DFT results

- ZB indium phosphide, defect pair of a vacancy on the P sublattice and a substitutional Sn impurity at the In site, lowest-energy structure taken separately for each charge: HSE06 hybrid DFT (remark: it may have changed its form) strain-induced change in formation energy of the defect in charge state 0, most favourable orientation, (001) biaxial strain of -2% -386 meV